Simulation summary

## Ti4Ag (R-3m)
MACE-MPA-0 (machine-learned potential) results
elastic constant C11: 164.8 GPa
elastic constant C12: 87.05 GPa
elastic constant C13: 71.48 GPa
elastic constant C33: 186.8 GPa
elastic constant C44: 18.78 GPa

## Al5SiTe4 (I4/m)
PET-OMat-S (machine-learned potential) results
elastic constant C11: 41.87 GPa
elastic constant C12: 33.15 GPa
elastic constant C13: 40.54 GPa
elastic constant C33: 106.4 GPa
elastic constant C44: 29.02 GPa

## CoPtAs (F-43m)
DFT-r2SCAN results
remark: doubtful: the cells may be in different spin or electronic states, so their differences needn't come from the stated change
elastic constant C11: 189.3 GPa
elastic constant C12: 116.0 GPa

## ZrTeBrI (R3m)
r²SCAN+D3(BJ) results
remark: doubtful: the cell is unstable against strain in DFT
elastic constant C11: 29.61 GPa
elastic constant C12: 95.53 GPa
elastic constant C13: 10.20 GPa
elastic constant C33: 20.98 GPa
elastic constant C44: 5.29 GPa

## Al3Cu2Pt (P4/mmm)
EAM (force field) results
remark: doubtful: it relaxed to a cell whose proportions differ from the given one's by over 8%
elastic constant C11: 61.76 GPa
elastic constant C12: 99.08 GPa
elastic constant C13: 86.11 GPa
elastic constant C33: 181.8 GPa
elastic constant C44: 42.83 GPa

## AlCu (Pm-3m)
EAM (force field) results
remark: doubtful: the cell is unstable against strain in DFT
elastic constant C11: 53.42 GPa
elastic constant C12: 78.81 GPa
elastic constant C44: 46.53 GPa

## Al5CoPt4 (P4/mmm)
SevenNet-0 (machine-learned potential) results
elastic constant C11: 167.6 GPa
elastic constant C12: 167.6 GPa
elastic constant C13: 156.1 GPa
elastic constant C33: 191.5 GPa
elastic constant C44: -174.2 GPa

## HfNb2Cu (P4/mmm)
PET-OMat-S (machine-learned potential) results
elastic constant C11: 193.9 GPa
elastic constant C12: 106.8 GPa
elastic constant C13: 101.2 GPa
elastic constant C33: 234.5 GPa
elastic constant C44: 57.28 GPa

## Pb3CdSe4 (I-42m)
MACE-MPA-0 (machine-learned potential) results
elastic constant C11: 38.89 GPa
elastic constant C12: 31.56 GPa
elastic constant C13: 31.15 GPa
elastic constant C33: 38.51 GPa
elastic constant C44: -3.98 GPa

## GaInAg2Se4 (I-4)
DFT-PBEsol results
elastic constant C11: 46.01 GPa
elastic constant C12: 39.50 GPa
elastic constant C13: 9.41 GPa
elastic constant C33: 20.62 GPa
elastic constant C44: -0.27 GPa

## FeSi-type AlPd
EAM (force field) results
elastic constant C11: 53.39 GPa
elastic constant C12: 121.3 GPa
elastic constant C44: 8.70 GPa

## CuRuW (I4mm)
SG4 results
remark: doubtful: the cell is unstable against strain in DFT
elastic constant C11: 262.9 GPa
elastic constant C12: 308.9 GPa
elastic constant C13: 218.9 GPa
elastic constant C33: 390.8 GPa
elastic constant C44: 142.6 GPa

## ScCu5Sb (P4/mmm)
PET-MAD-S 1.6 (machine-learned potential) results
elastic constant C11: 92.35 GPa
elastic constant C12: 106.9 GPa
elastic constant C13: 85.18 GPa
elastic constant C33: 141.1 GPa
elastic constant C44: 17.93 GPa

## Ga3TiZr2 (P4/mmm)
DFT-PBEsol results
remark: doubtful: the cell is unstable against strain in DFT
elastic constant C11: 78.91 GPa
elastic constant C12: 167.4 GPa
elastic constant C13: 96.25 GPa
elastic constant C33: 171.5 GPa
elastic constant C44: 26.23 GPa

## MgAg5Al4 (P4/mmm)
SevenNet-0 (machine-learned potential) results
elastic constant C11: 60.60 GPa
elastic constant C12: 84.21 GPa
elastic constant C13: 71.70 GPa
elastic constant C33: 111.2 GPa
elastic constant C44: 10.87 GPa

## PtNiCoTa (F-43m)
DFT-PBEsol results
remark: doubtful: the cell is unstable against strain in DFT
elastic constant C11: 199.9 GPa
elastic constant C12: 300.4 GPa
elastic constant C44: 137.1 GPa

## HfPt2Al (Fm-3m)
PET-OMAD-S (machine-learned potential) results
remark: doubtful: the cell is unstable against strain in DFT
elastic constant C11: 196.8 GPa
elastic constant C12: 178.4 GPa
elastic constant C44: -291.3 GPa

## In6IrTeSe (P-62c)
PET-MAD-S 1.6 (machine-learned potential) results
elastic constant C11: 40.72 GPa
elastic constant C12: 92.03 GPa
elastic constant C13: 38.84 GPa
elastic constant C33: 77.53 GPa
elastic constant C44: 13.38 GPa

## In2Al2N3Sb (R3m)
PET-OMat-S (machine-learned potential) results
elastic constant C11: 181.9 GPa
elastic constant C12: 83.62 GPa
elastic constant C13: 16.61 GPa
elastic constant C33: 102.2 GPa
elastic constant C44: -27.71 GPa

## NpB2Ge (R-3m)
PET-OMat-S (machine-learned potential) results
elastic constant C11: 203.4 GPa
elastic constant C12: 90.78 GPa
elastic constant C13: 39.24 GPa
elastic constant C33: 128.4 GPa
elastic constant C44: -4.83 GPa

## InKO2 (R-3m), in the AgInO2 lattice
DFT-PBEsol results
elastic constant C11: 205.2 GPa
elastic constant C12: 88.73 GPa
elastic constant C13: 139.1 GPa
elastic constant C33: 420.8 GPa
elastic constant C44: -86.28 GPa

## PdAu2CuIn2 (P3m1)
PET-OMat-S (machine-learned potential) results
elastic constant C11: 136.2 GPa
elastic constant C12: 99.92 GPa
elastic constant C13: 69.23 GPa
elastic constant C33: 140.9 GPa
elastic constant C44: 5.76 GPa

## NiLaLiSi (F-43m)
DFT-PBEsol results
remark: doubtful: the cell is unstable against strain in DFT
elastic constant C11: 170.7 GPa
elastic constant C12: 51.08 GPa
elastic constant C44: -18.57 GPa

## Au2InBi (P4/mmm)
DFT-HSE06 results
elastic constant C11: 81.15 GPa
elastic constant C12: 89.72 GPa
elastic constant C13: 33.43 GPa
elastic constant C33: 135.9 GPa
elastic constant C44: -1.71 GPa